- In2O3 [C2/m]: r2SCAN avg. 1NN shell distance (In site) 2.160 angstrom
- Na₂In₂OSe₃ [C2, No. 5]: r2SCAN avg. 1NN shell distance (In site) 2.083 angstrom
- CaMgIn2I6 [Pm]: r²SCAN+rVV10 avg. 1NN shell distance (In site) 3.615 angstrom
- In₂BNP₂ [Cm, No. 8]: PBEsol avg. 1NN shell distance (In site) 2.197 angstrom
- In₄N₂S₂Se [C2/m, No. 12]: HSE06 avg. 1NN shell distance (In site) 2.177 angstrom